## AgNi3Al4 (P4/mmm)
r2SCAN+rVV10 results
average volume per atom: 12.7 Å³/atom

## CO2-III (Cmce), at 4 GPa
HSE06+D3 results
distance from carbon to the furthest atom in its first coordination sphere: 1.160 Å
dilatation ΔV/V: -21.96 %

## copper rhodium selenide (CuRh2Se4) (No. 227)
PBEsol results
average volume per atom: 19.2 Å³/atom

## ordered ZnS0.5Se0.5 (No. 8), uniaxial [100] strain of -1%
MS2 results
directional harmonic mean hole mass ⟨1/mh*⟩⁻¹: 0.384 m0

## titanium tantalum indium carbide (Ti3TaIn2C2) (No. 156)
r²SCAN results
electronic DOS in a window of about ±0.2 eV centered on the Fermi energy: 0.353 states/eV per atom
Hill-averaged shear modulus GH: 107.5 GPa
Young's modulus (Voigt–Reuss–Hill average): 260.5 GPa
c11: 308.0 GPa
c12: 71.95 GPa
c13: 82.70 GPa

## orthorhombic MnAl6, strained +1.2% in shear between [001] and [100]
HSE06 results
electronic DOS in a window of about ±0.4 eV centered on the Fermi energy: 0.218 states/eV per atom

## CsRb2RhO4 (I-4m2)
SCAN+rVV10 results
magnetic moment: 0.25 μB/atom

## molybdenum mononitride (No. 194), ε_biax = -1.5% in the (11-20) plane, all other strains zero
r²SCAN results
electronic DOS in a window of about ±0.2 eV centered on the Fermi energy: 0.344 states/eV per atom
average in-plane normal stress (+ tensile, − compressive): -14.96 GPa

## mercury zinc sulfide (HgZn6S7) (No. 160)
PBEsol results
median of the optical transition energies: 5.870 eV

## C18H12Br4 (P-1), +2.4% biaxial strain in the (001) plane, other dimensions held
GLLB-SC results
computed electronic band gap: 2.42 eV

## KNaZnCdSbP (P3m1)
r²SCAN results
theoretical density: 4.085 g/cc
avg. NN distance rNN: 2.830 Å
a-axis length: 4.442 Å
c-axis lattice parameter: 9.341 Å
P-site bond length averaged over the 3 nearest neighbours: 2.570 Å

## Hf3Sn2 intermetallic (No. 127)
r2SCAN+SOC results
electronic DOS in a window of about ±0.2 eV centered on the Fermi energy: 0.647 states/eV per atom